Computed values

With the Boltzmann equation for a metal (on r2SCAN's electron-phonon coupling, with PBEsol's spin-orbit correction), we obtain for La3BiO (space group Pm-3m) a r2SCAN electron mean free path at 300 K, including any spin-orbit correction of 1.7 nm, a ρph(300 K) of 64.84 uOhm cm, a r2SCAN square-wire resistivity ρ (w = 8 nm, T = 300 K, any SOC correction included) of 73.6 uOhm cm, a r2SCAN Drude scattering time τ of electrons at 300 K, including any SOC correction of 3.0 fs, a ratio of worst-direction to best-direction resistivity in r2SCAN, after any SOC correction of 1.00 and a r2SCAN electron-phonon resistivity at 300 K in the lowest-resistivity direction, including any SOC correction of 64.84 uOhm cm.
With DFT-PBEsol, we obtain for Lu₂O₇V₂ (space group I4̄m2) a ΔHf of -2.97 eV per atom.
With DFT-HSE06, we obtain for O₅P₂ (space group Fdd2) a largest eigenvalue of the κl tensor at 300 K (HSE06 + BTE) of 5.34 W m⁻¹ K⁻¹.
Calculations on O₃Rb₂Sn₂ (space group I2₁3) with r2SCAN's bands fitted to HSE06's (with spin-orbit coupling) yield a SOC-included HSE06 gap of the input bands of 1.93 eV.
Calculations on Ge₃Mo₅ (space group I4/mcm) with DFT-r2SCAN yield a ΔHf of -0.10 eV per atom.
With DFT-r2SCAN, we obtain for ZnGeTeO6 (space group P312) a phonon thermal conductivity κph in the direction where it is highest, from the Boltzmann equation with r2SCAN at 300 K of 8.81 W m⁻¹ K⁻¹.
Calculations on Mg₅O₆Zn (space group C2/m) with r2SCAN+U yield a compression modulus of 171 GPa.
Calculations on Be2C (space group Fm-3m) with DFT-HSE06 yield a calculated energy gap of 1.91 eV.
Calculations on CdHgSSe (space group R3m) with DFT-r2SCAN yield a density of 6.42 g cm⁻³, an energy relative to the most stable decomposition products of 28 meV atom⁻¹ and a cohesive energy of 2.26 eV per atom.
Calculations on Cu₃Mn (space group Pm3̄m) with r2SCAN+DMFT at 600 K with a fixed double counting yield an energy gap of the paramagnetic phase in the DMFT optical-response calculation of 0.0 eV, a DMFT optical spectral weight below 0.5 eV relative to band theory of 122 %, a DMFT-calculated reflectivity R at λ = 5000 nm of 86 % and a share of incident solar energy absorbed by a flat surface in DMFT of 31.2 %.
Calculations on BaGe₆N₈ (space group Imm2) with DFT-r2SCAN yield a phonon mean free path at 50% cumulative lattice thermal conductivity at 300 K (BTE, r2SCAN) of 81.9 nm, a κL (avg., isotopically pure, 300 K, r2SCAN-BTE) of 10.69 W m⁻¹ K⁻¹ and a 4ph scattering rate Γ_4ph normalised by the total rate for heat-carrying modes at 300 K (BTE with r2SCAN force constants) of 9.3 %.
With r2SCAN+U, we obtain for LiVF5 (space group C2/c) (remark: the magnetic order is undecided) a magnetization M of 0.14 μ_B/atom.
With DFT-r2SCAN, we obtain for BeS₄Zn₃ (space group I4̄2m) a percentage of the positive CTE contribution offset by negative-Grüneisen modes at 300 K (r2SCAN) of 3 %, an orientationally averaged coefficient of linear thermal expansion αL at 300 K from fully quasiharmonic r²SCAN calculations of 7.5 10⁻⁶/K and an abs(mean αL − 17 × 10⁻⁶/K) at 300 K (r²SCAN) of 9.7 10⁻⁶/K.
With strained cells' levels (r2SCAN, without spin-orbit coupling), we obtain for AlCdSSb (space group R3m) an electron deformation potential of 2.7 eV.
With r2SCAN+rVV10, we obtain for Bi2SnTe4 (space group R-3m) a lattice thermal conductivity along the c axis at 300 K (BTE, r2SCAN) of 0.59 W m⁻¹ K⁻¹, a phonon mean free path at 50% cumulative lattice thermal conductivity at 300 K (BTE, r2SCAN) of 14.1 nm, a κL (avg., isotopically pure, 300 K, r2SCAN-BTE) of 1.17 W m⁻¹ K⁻¹ and a 4ph scattering rate Γ_4ph normalised by the total rate for heat-carrying modes at 300 K (BTE with r2SCAN force constants) of 10.0 %.
Calculations on Ag₂CdGeSe₂Te₂ (space group C2) with DFT-r2SCAN yield a calculated energy gap of 0.27 eV.
With DFT-r2SCAN, we obtain for ReBe2 (space group P63/mmc) a cell volume per atom of 9.7 Å^3/atom.
With DFT-r2SCAN, we obtain for NiPdTe (space group Pnma) a magnetization M of 0.00 μ_B/atom.
Calculations on the (111) surface of BaS (space group Pm-3m) with DFT-r2SCAN yield a γ_surf of 0.53 J m-2.
With DFT-HSE06, we obtain for SrLa2Te4 (space group I-42d) a calculated energy gap of 1.90 eV.
Calculations on the (11̄0) facet of As₂CaP (space group P1̄) with DFT-r2SCAN yield a γ_surf of 0.57 J m-2.
Calculations on RhZr (space group Pnma) with DFT-r2SCAN yield a density of 8.91 g cm⁻³, an energy relative to the most stable decomposition products of -81 meV atom⁻¹, a cohesive energy of 6.44 eV per atom and a DOS at EF of 0.41 per eV per atom.
Calculations on Ga₃Rh₄Tb₂ (space group Cmce) (start: r²SCAN) with G₀W₀@r2SCAN yield an inelastic lifetime τ of 2 eV electrons in the G0W0 approximation of 7.9 fs, an electron inelastic mean free path λ at 2 eV in the G0W0 approximation of 2.4 nm, a G0W0 hole lifetime at 2 eV of 5.8 fs, a hole IMFP at 2 eV (G0W0) of 0.7 nm and an electron inelastic mean free path λ at 5 eV in the G0W0 approximation of 0.6 nm.
With r2SCAN+rVV10, we obtain for normal spinel In₂MgS₄ a phonon thermal conductivity κph in the direction where it is highest, from the Boltzmann equation with r2SCAN at 300 K of 7.03 W m⁻¹ K⁻¹.
With r2SCAN+rVV10, we obtain for In3SnI5 (space group P212121) a density of 5.44 g cm⁻³, an energy relative to the most stable decomposition products of 15 meV atom⁻¹ and a cohesive energy of 2.58 eV per atom.
With DFT-r2SCAN, we obtain for AlGaSb₂ (space group R3m) an optical dielectric constant calculated with r2SCAN of 12.69.
With r2SCAN+rVV10, we obtain for AlInSb₂ (space group I4̄2d) a ΔHf of -0.22 eV per atom.
Calculations on AsMnNi₆ (space group Fm3̄m) with r2SCAN+rVV10 yield a compression modulus of 198 GPa.
With DFT-r2SCAN, we obtain for Ca5Si3 (space group I4/mcm) a compression modulus of 43 GPa.
With r2SCAN, Reuss's bound at 300 K, we obtain for MgS₅Zn₄ (space group P3m1) a bulk modulus in the Reuss approximation at T = 300 K from the r2SCAN meta-GGA of 71.7 GPa.
With DFT-r2SCAN, we obtain for BiInO₄ (space group P2₁/c) a cell volume per atom of 13.4 Å^3/atom.
Calculations on LiPd₆Ti (space group P4/mmm) with DFT-r2SCAN yield a compression modulus of 154 GPa.